Calculated properties

HSE gives the (101) surface of La5CuTi2O7S5 [Pnma] (ending in Cu over O, from the bulk band edges) an electron affinity of 2.6 eV. Measurements on SrTiO3 (Pm-3m) find an electron affinity of 3.9 eV. r²SCAN predicts that the (001) surface of tetragonal SrTiO3 [I4/mcm] (ending in TiO2 over SrO, from the bulk band edges) has an electron affinity of 4.3 eV. HSE predicts that a KOH·4H2O(11-1) slab [P21/c] (top layer half a plane of O2H2, then 2 H, from the bulk band edges) has an electron affinity of 0.5 eV. r2SCAN+U predicts that a SrMnO3(001) slab [C2221] (top layer half a plane of SrO, then O and Mn, from the bulk band edges) has an electron affinity of 3.7 eV. HSE predicts that a TlSbTe2(10-11) slab [R-3m] (top layer half a plane of Tl, then Te, from the bulk band edges) has an electron affinity of 4.0 eV. r2SCAN+rVV10 gives a Ba4Bi2O(103) slab [I4mm] (top layer Ba, then O, from the bulk band edges) an electron affinity of 2.1 eV. HSE gives an ordered GaSb0.125As0.875(100) slab [F-43m] (top layer half a plane of Ga, then 4 As, from the bulk band edges) an electron affinity of 3.6 eV. r²SCAN gives the (01-12) surface of LiZr2(AsO4)3 [R-3c] (ending in half a plane of Li over O, from the bulk band edges) an electron affinity of 3.8 eV. HSE gives a KPO2NH(0001) slab [R-3] (top layer H (out of KH), then O, N, P, K (out of KH) and O, from the bulk band edges) an electron affinity of 0.6 eV. HSE predicts that the (11-1) surface of C12H8Hg2I4N6 [P-1] (ending in H (out of CH3) over CH2 (out of CH3) and 2 C, from the bulk band edges) has an electron affinity of 4.3 eV. r2SCAN+rVV10 gives the (201) surface of Cs2PdH4 [P42/mnm] (ending in H over half a plane of Cs, H and Pd, from the bulk band edges) an electron affinity of 1.3 eV. HSE gives a C3H9AsN6O4(011) slab [P-1] (top layer H, then H2O2, from the bulk band edges) an electron affinity of 1.3 eV. r2SCAN+rVV10 predicts that an ordered SnTe0.2Se0.8(130) slab [I4] (top layer Sn5TeSe4, then Sn5TeSe4, from the bulk band edges) has an electron affinity of 3.8 eV. r²SCAN gives the (101) surface of CuRhSiS4 [Imma] (ending in Cu over 3 S, from the bulk band edges) an electron affinity of 5.1 eV. r²SCAN predicts that a MgH4C4O6(111) slab [C2/c] (top layer half a plane of H, then O, from the bulk band edges) has an electron affinity of 2.8 eV. HSE predicts that the (001) surface of Lu2SiO5 [P21/c] (ending in O over half a plane of Lu2Si2O2, O, O and O, from the bulk band edges) has an electron affinity of 2.5 eV. r2SCAN+U gives a V4OF11(010) slab [P1] (top layer 2 F, then V2F2, from the bulk band edges) an electron affinity of 6.0 eV. r²SCAN predicts that the (100) surface of YMoB4 [Pbam] (ending in B (out of YMoB) over B, YMo (out of YMoB), B, B, B, B, YMoB, B, B, YMoB and B, from the bulk band edges) has an electron affinity of 4.1 eV. HSE gives a Ba3SrIrO6(02-21) slab [R-3c] (top layer O, then O, BaSrO (out of BaSrO2) and O, from the bulk band edges) an electron affinity of 2.3 eV. r²SCAN predicts that an ordered Mg0.25Zn0.75S(011) slab [Pm] (top layer Zn2S2, then MgZnS2, from the bulk band edges) has an electron affinity of 3.7 eV. r²SCAN predicts that an InGaO3(10-11) slab [R-3] (top layer O, then Ga, from the bulk band edges) has an electron affinity of 5.8 eV. r²SCAN predicts that a Cu2InAlS4(102) slab [I-4] (top layer Cu2InAlS3, then S, from the bulk band edges) has an electron affinity of 4.2 eV. HSE gives a hexagonal GeSb2Te4(10-14) slab [R-3m] (top layer half a plane of Ge, then Te, from the bulk band edges) an electron affinity of 4.1 eV. r2SCAN+rVV10 predicts that a CdI2-type GeI2(10-10) slab [P-3m1] (top layer I, then Ge, from the bulk band edges) has an electron affinity of 3.8 eV. HSE predicts that an YSc2In3Se6(131) slab [C2/m] (top layer 2 Se, then YSc2In3Se2, from the bulk band edges) has an electron affinity of 2.9 eV. r2SCAN+U gives a GaVO3(10-10) slab [P63/mmc] (top layer GaO2, then V2O2, from the bulk band edges) an electron affinity of 3.5 eV. HSE predicts that an ordered AgTe0.5S1.5(010) slab [Cmc21] (top layer Ag2S2, then S, from the bulk band edges) has an electron affinity of 4.3 eV. HSE gives a BeZnSn2As4(110) slab [I-42m] (top layer half a plane of As, then BeZnAs2, from the bulk band edges) an electron affinity of 4.5 eV. HSE predicts that the (101) surface of LaYO3 [Ibca] (ending in YO2 over La2O2, from the bulk band edges) has an electron affinity of 0.1 eV. r²SCAN gives a BiMgO3(001) slab [P21/c] (top layer O, then O and 2 Bi, from the bulk band edges) an electron affinity of 3.2 eV. HSE predicts that a tetragonal SrZrO3(001) slab (top layer ZrO2, then SrO, from the bulk band edges) has an electron affinity of 0.9 eV. HSE predicts that a columbite NiNb2O6(110) slab (top layer O, then O and NiNb, from the bulk band edges) has an electron affinity of 3.4 eV.